When an H atom (of a hydroxyl; nearest O at 0.967 and 2.26 Å; its O has In at 2.28 Å (which has 7 O), In at 2.35 Å (6 O), In at 2.58 Å (4 O)) at interstitial H (charge -1; as a hydroxyl; nearest metals In at 2.6 Å, In at 2.7 Å, In at 2.7 Å, In at 2.9 Å and In at 2.9 Å) in amorphous In2O3 is calculated with LAK on r2SCAN geometries (remark: such values missed their lab check, which had only other elements; a learned potential made the glass; metals trap two of the electrons, and in HSE06 such forms are almost never as stable as charge +1; includes a lasting rearrangement of the glass), the quadrupole coupling C_Q of ²H is 0.301 MHz and the field-gradient asymmetry η is 0.03.